Simulation summary

Compound	Symmetry	Functional	Result
InICl$_{2}$	P$\bar{1}$	r2SCAN+rVV10	DOS-weighted average of E − E$_{VBM}$ over occupied Cl 3p states -2.17 eV
CsCl-type TmIr	-	r2SCAN	R at λ = 450 nm 25 %; R at λ = 550 nm 63 %; R at λ = 633 nm 71 %; R at λ = 650 nm 71 %
Na$_{2}$Cr$_{2}$SiSe$_{6}$	C2/m	r2SCAN	electric field gradient V$_{zz}$ at Na -0.42 ×10²¹ V/m²; EFG asymmetry parameter η at the Na site 0.04; modulus of the sodium nuclear quadrupole coupling e²Qq/h 1.05 MHz; highest nuclear quadrupole resonance frequency of sodium 0.527 MHz; electric field gradient V$_{zz}$ at Cr 0.63 ×10²¹ V/m²; EFG asymmetry parameter η at the Cr site 0.45
Y6PTe5	C2/m	r2SCAN+rVV10	density of states at the Fermi level with spin-orbit coupling 0.48 per eV per atom
Au$_{4}$In$_{3}$Sn	Pmm2	r2SCAN	minimum gold–indium bond distance d$_{min}$ 2.79 angstrom; minimum gold–tin bond distance d$_{min}$ 2.80 angstrom
LiAg$_{2}$AsO$_{4}$	I$\bar{4}$	r2SCAN	energy above the convex hull 16 meV/atom; cohesive energy of the solid 3.88 eV per atom; calculated density 5.69 g/cc
Ru$_{2}$FeGa	Fm$\bar{3}$m	r2SCAN	plasma frequency 4.15 eV; rms electron group velocity at E$_{F}$ 3.57 ×10⁵ m/s; ρ$_{0λ}$ product 11.2 ×10⁻¹⁶ Ω m²
MnTeBr	Pmmn	r2SCAN+rVV10	absolute local spin moment on Mn including SOC 4.03 Bohr magnetons; absolute local spin moment on Te including SOC 0.20 Bohr magnetons; net spin moment μ$_{S}$ from a spin-orbit calculation 4.06 μB per formula unit